First-principles data

## NbVO4 (Cmcm)
r²SCAN-L results
remark: doubtful: it includes the strain energy of another functional's geometry
mixing energy relative to VO2 and NbO2 in the Cmcm structure: -71.3 meV per atom